Calculated properties

According to LDA, the (1 0 0) face of ordered Ba₀.₅Ca₀.₅ (P4/nmm) (14.0 Å thick layer) has a workfunction of 2.66 eV.
According to r²SCAN, the (112̄0) face of Cr₂AlC (chromium aluminum carbide) (R3m) (4.2 Å thick layer) has a calculated E_g of 0.00 eV. Measurements on bulk Cr2AlC (MAX phase, P63/mmc) find a band gap of 0 eV (a metal, no gap).
At the GGA-PBEsol level, a neutral vacant ruthenium site (VRu) (site 1 of 4) in intermetallic Ti₃Ru₈Al₅ (I4mm) (simulation box of 32 atoms) shows a near-Fermi-level density of states (DOS, window half-width ≈ 0.4 eV) of 0.639 states/eV per atom.
According to LDA, the (0 0 1) face of intermetallic Ta₅W₆Mo (Immm) (20.3 Å thick layer) has a workfunction of 4.56 eV.
At the HSE06+D3(BJ) level, a free-standing 2D crystal of copper molybdenum chloride (Cu₂MoCl₆) (R3) (1L nanosheet) (remark: doubtful: it includes the strain energy of another functional's geometry) shows a heat of formation of -0.74 eV atom⁻¹.
According to MS-B86bl, the (112̄0) face of tantalum niobium vanadium nitride (Ta₂NbVN₄) (P6̄m2) (7.2 Å thick layer) (remark: doubtful) has a maximum site-projected spin moment of 1.429 μ_B.
According to TM, Sc₂Se₂Te (Immm) has a hole effective mass m_h* harmonically averaged over directions of 0.250 m_e.
At the HSE level, a neutral N interstitial in Ba6RhSb2 (P31m) (27-atom cell, from the pure elements) (remark: doubtful: it includes the strain energy of another functional's geometry) shows a formation energy of -1.20 eV.
According to GGA-PBEsol, intermetallic V₃W₂Al (P4/mmm) has a heat of formation of -0.12 eV atom⁻¹.
According to HSEsol, tin palladium telluride (SnPd₇Te₈) (P3m1) (near pair) has a near-Fermi-level density of states (DOS, window half-width ≈ 0.4 eV) of 0.439 states/eV per atom.
At the AM05 level, Sr2MnPt3Si4 (P-4m2) shows a heat of formation of -0.81 eV atom⁻¹.
According to MACE-MPA-0+D3(BJ) (machine-learned potential), a free-standing 2D crystal of hafnium platinum sulfide (HfPt₃S₈) (C2/m) (1L nanosheet) has an energy of cleavage of 0.60 J m⁻².
At the rev-vdW-DF2 level, the (1 1 1) face of barium magnesium hydride (Ba₂MgH₆) (Fm3̄m) (13.8 Å thick layer) (remark: doubtful: it includes the strain energy of another functional's geometry) shows a surface energy of 0.41 J m⁻².
According to r2SCAN+rVV10, Se substituting for Te in 2H-MoTe2 (P63/mmc) (6.25% Se) has an a of 3.526 Å, a c-axis lattice parameter of 14.15 Å, an average nearest-neighbor distance at the 3-coordinate dopant site of 2.548 Å and a relative change in volume per atom of -1.101 %.
At the HISS level, the (1 1 0) face of Ag₂BaSe₂SiTe₂ (Fmm2) (14.5 Å thick layer) shows an ionization energy of 5.85 eV.
At the HSE level, a thin (0001)-oriented layer of intermetallic Sc₄Co₂Au (ca. 14 Å thick, in the ordered crystal's own setting, outermost Sc sites occupied by Zr) shows a workfunction of 2.70 eV.
According to HSE, titanium ruthenium silicide (TiRu₆Si₅) (Cmmm) has a near-Fermi-level density of states (DOS, window half-width ≈ 0.4 eV) of 0.096 states/eV per atom.
At the r²SCAN level, ordered Cs₀.₅K₀.₅SrBi (P4mm) shows a cell volume per atom of 48.5 Å³/atom.
According to r²SCAN, a bismuth-on-indium substitution (BiIn) in cobalt indium selenide (Co₄InSe₈) (F4̄3m) (sublattice concentration 1/4) has a substitutional energy of 1.42 eV.
According to vdW-DF-cx, a germanium-on-antimony substitution (GeSb) in O₄SbSc (I4₁md) (sublattice concentration 1/4) has a calculated max. energy gap near E_F of 1.197 eV and a calculated HOMO-LUMO gap of 0.000 eV.
According to GAM, a free-standing 2D crystal of HITeZr (remark: doubtful) has an electron affinity χ of 2.84 eV.
According to GGA-PBEsol, the (1 0 0) face of intermetallic PtNi₂ (C2/m) (11.6 Å thick layer) has a workfunction of 4.93 eV.
According to GGA-PBEsol, intermetallic TiTaWRu (P4mm) has a heat of formation of -0.34 eV atom⁻¹.
At the HSE level, Ni substituting for Zn (next to 4 Al, 4 Hf and 4 Zn) in Hf2Zn3Al3 (Pmmm) (1 in 12) shows a substitutional energy of 0.09 eV.
At the vdW-DF3-opt1 level, a neutral vacant molybdenum site (VMo) in scandium molybdenum boride (ScMoB₂) (Amm2) (28 atoms per supercell, pure elements as reference) (remark: doubtful: it includes the strain energy of another functional's geometry) shows a formation energy of 4.16 eV.
According to GGA-PBEsol, Pb substituting for V in MgV2O4 (I41/amd) (1 in 8) has a substitutional energy of 4.43 eV.
At the HSE level, a cadmium-on-lutetium substitution (CdLu) in strontium lutetium bismuth oxide (Sr₂LuBiO₆) (C2/m) (sublattice concentration 1/4) shows a calculated max. energy gap near E_F of 2.638 eV, a calculated HOMO-LUMO gap of 0.000 eV, a total magnetic moment per cell of 1 μ_B and a maximum site-projected spin moment of 0.150 μ_B.
According to r²SCAN, Br₅Cs₂ITh (I4mm) has an a of 8.097 Å and a c-axis lattice parameter of 11.60 Å.
At the LDA level, Ba3Sr5Ca2Zn2 (Imm2) shows a cell volume per atom of 38.8 Å³/atom.
At the MACE-MPA-0 (machine-learned potential) level, a neutral vacant tantalum site (VTa) in tantalum molybdenum carbide (Ta₂Mo₂C₃) (P1̄) (28 atoms per supercell, pure elements as reference) shows a formation energy of 4.05 eV.
At the r²SCAN level, PdPb4 (Ccce) shows a near-Fermi-level density of states (DOS, window half-width ≈ 0.4 eV) of 0.442 states/eV per atom.
At the r2SCAN+SOC level, the (1 1 0) face of scandium hafnium nitride (Sc₂Hf₂N₃) (C2/m) (9.1 Å thick layer) shows a near-Fermi-level density of states (DOS, window half-width ≈ 0.2 eV) of 0.549 states/eV per atom.